First-principles data

formula, space group, case, theory, result
Hf3ZrO8, Amm2, "Nb substituting for Hf (site 2 of 2), 1 in 6", DFT (PBEsol), "length of lattice vector a 3.562 Å; unit cell dimension b 7.123 Å; length of lattice vector c 10.22 Å; doped-site bond distance d_avg, averaged over the 4 nearest neighbours 2.002 Å; lattice volume change on a per-atom basis -0.519 %"
ordered In0.5Ga0.5Se, "R3m, no. 160", -, r2SCAN+D3(BJ), length of lattice vector a 3.880 Å; length of lattice vector c 24.75 Å; density 5.287 g/cm^3; mean nearest-neighbor separation 2.554 Å; mean interlayer distance 8.252 Å
CeLaSb2Te2, P4mm, -, DFT (PBEsol), length of lattice vector a 4.339 Å; length of lattice vector c 9.253 Å
AlBNSb, "R3m, no. 160", -, DFT (PBEsol), length of lattice vector a 3.391 Å; length of lattice vector c 17.37 Å